{"formula": "ordered CuIn₀.₅Ga₀.₅O₂", "sg": "Pmma, No. 51", "case": "neutral missing O atom (v_O) (next to 1 Cu, 2 Ga and 1 In), 32 atoms per supercell, pure elements as reference", "xc": "GGA-PBEsol", "energy of formation [eV]": 3.66}
{"formula": "Rb2KF3", "sg": "C2/c", "xc": "DFT-LDA", "remark": "doubtful", "m_h* (harmonic average over directions) [m₀]": 5.474}
{"formula": "W2S2SeTe", "sg": "P3m1", "case": "neutral W vacancy (next to 3 S and 3 Se), 24-atom cell", "xc": "rev-vdW-DF2", "remark": "doubtful", "total magnetization of the cell [μB]": 0.421, "maximum local spin moment [μB]": 0.056}
{"formula": "BiSb₃Se₂Te₄", "sg": "Pm, No. 6", "case": "2D slab, layer count 2", "xc": "PBE+D3(BJ)", "theoretical band-gap energy [eV]": 0.40}
{"formula": "ordered TiSe₀.₅S₀.₅", "sg": "Imm2, No. 44", "case": "(100) facet, t_film = 9.9 Å", "xc": "rVV10", "work function φ [eV]": 3.91}
{"formula": "GaAl₂N₃", "sg": "Cmc2₁, No. 36", "case": "(100) facet, t_film = 9.4 Å", "xc": "GGA-PBEsol", "EA [eV]": 3.28}
{"formula": "ordered BiSbSe₁.₅S₁.₅", "case": "2D slab", "xc": "GGA-PBE", "E_f [eV atom⁻¹]": -0.29}
{"formula": "ordered Bi₂Se₀.₅S₂Te₀.₅", "sg": "Cm, No. 8", "xc": "HSE06 hybrid DFT", "theoretical band-gap energy [eV]": 0.91}
{"formula": "Be₂YN₂Br", "sg": "P-6m2, No. 187", "case": "Se dopant on a Br site (Se_Br), sublattice concentration 1/4", "xc": "GGA-PBE", "energy of substitution [eV]": 0.59}
{"formula": "B2 FeCo", "sg": "Pm-3m", "case": "(110) surface, 9.9 Å film", "xc": "vdW-DF-cx", "DOS near E_F (about ±0.2 eV) [states/eV per atom]": 0.693, "spin polarization near E_F [%]": -58.88, "maximum local spin moment [μB]": 2.818}
{"formula": "Li2ReCl6", "sg": "R-3", "case": "sheet, 2 layers", "xc": "PBE+D3(BJ)", "magnetic moment per atom [μB per atom]": 0.33}
{"formula": "NaMgBO₃", "sg": "C2/c, No. 15", "case": "Pb dopant on a Na site (Pb_Na), sublattice concentration 1/6", "xc": "SevenNet-l3i5 (machine-learned potential)", "energy of substitution [eV]": 3.13}
{"formula": "SrCo₂Ge₂", "sg": "I4/mmm, No. 139", "case": "(101) facet, t_film = 11.2 Å", "xc": "GGA-PBE", "work function φ [eV]": 4.24}
{"formula": "ordered Sr₁.₅Ca₀.₅Pd₂In", "sg": "P1, No. 1", "xc": "SevenNet-0 (machine-learned potential)", "Hill shear modulus [GPa]": 13.13, "VRH Young's modulus [GPa]": 36.10, "highest Γ-point phonon frequency of the simulation cell [cm-1]": 150.7, "energy relative to the composition-weighted average of Sr₂Pd₂In and Ca₂Pd₂In in their C2/c forms [meV atom⁻¹]": 5.262, "ν_VRH": 0.375, "isotropic aggregate V_P [km s⁻¹]": 3.252}
{"formula": "rhombohedral Al₄C₃", "case": "Hg dopant on an Al site (Hg_Al) (site 1 of 2), sublattice concentration 1/16", "xc": "GGA-PBEsol", "a-axis length [angstrom]": 3.366, "c lattice constant [angstrom]": 25.42, "doped-site bond distance d_avg, averaged over the 4 nearest neighbours [angstrom]": 2.246, "relative change in volume per atom [%]": 3.405}
{"formula": "ε-Ti2N", "sg": "P42/mnm", "case": "(100) surface, 19.8 Å film", "xc": "PBE+rVV10L", "DOS near E_F (about ±0.2 eV) [states/eV per atom]": 0.739}
{"formula": "HfZrNbTe₆", "case": "Br dopant on a Te site (Br_Te) (next to 1 Hf and 2 Zr) in a sheet, sublattice concentration 1/18", "xc": "GGA-PBEsol", "a-axis length [angstrom]": 3.776, "lattice constant b [angstrom]": 19.60, "vertical distance between the top and bottom atoms [angstrom]": 3.711, "doped-site bond distance d_avg, averaged over the 3 nearest neighbours [angstrom]": 2.773, "relative change in area per atom [%]": -0.423}
{"formula": "Si₇C", "sg": "C2/m, No. 12", "case": "neutral missing Si atom (v_Si) (site 5 of 7), 32-atom host supercell, Si-rich regime", "xc": "GGA-PBE", "remark": "doubtful: it includes the strain energy of another functional's geometry", "energy of formation [eV]": 2.00}
{"formula": "WSSe", "sg": "P-3m1", "xc": "r2SCAN meta-GGA", "m_h* (harmonic average over directions) [m₀]": 0.751}
{"formula": "Cs₆OBrCl₃", "sg": "R-3c, No. 167", "xc": "r2SCAN meta-GGA", "energy relative to the composition-weighted average of Cs₆OCl₄ and Cs₆OBr₄ in their R-3c forms [meV atom⁻¹]": 5.449}
{"formula": "InTe", "case": "2D slab", "xc": "HSE06@PBE", "EA [eV]": 3.46}
{"formula": "ordered WS₀.₂₅Se₁.₇₅", "sg": "P3m1, No. 156", "case": "Ga dopant on a W site (Ga_W) (site 1 of 4), sublattice concentration 1/12", "xc": "PBE+D3(BJ)", "remark": "doubtful", "total magnetization of the cell [μB]": 0.052, "maximum local spin moment [μB]": 0.011}
{"formula": "ordered LuAlGe₀.₅Si₀.₅", "sg": "Imm2, No. 44", "case": "(100) facet, t_film = 5.9 Å", "xc": "GGA-PBEsol", "remark": "doubtful: the cell's symmetry or starting geometry may have kept it from a lower structure", "surface formation energy [J/m^2]": 1.27}
{"formula": "NaCo5O3F5", "sg": "Cm", "case": "neutral Co vacancy (next to 4 F and 2 O), 28-atom cell", "xc": "GGA-PBE", "remark": "not the ground state", "mean radial shift ⟨Δr⟩ of the defect's first neighbours (negative if inward) [angstrom]": 0.125, "largest host-atom relaxation distance [angstrom]": 0.417}